{"formula": "triclinic Sn2Ge5C", "sg": "P1", "xc": "rev-vdW-DF2", "mean density of states in a window of roughly ±0.4 eV centred on E_F [states/eV per atom]": 0.092}
{"formula": "trigonal Cu3Ca2 (11-20)", "sg": "P-3m1", "case": "8.2 Å thick film", "xc": "r²SCAN", "calculated energy gap [eV]": 0.00}
{"formula": "triclinic Zn3Hg6TeS5Se3", "sg": "P1", "case": "middle impurity pair", "xc": "r²SCAN", "remark": "doubtful: the reference from which the result counts may be unsound", "pair interaction energy (negative = attractive) [eV]": -0.043}
{"formula": "tetragonal SnGaIr4U4", "sg": "P4/m", "xc": "r²SCAN", "remark": "doubtful: it includes the strain energy of another functional's geometry", "formation energy referenced to the P4/mbm phases of U2Ir2Sn and U2Ir2Ga [meV atom⁻¹]": -3.574}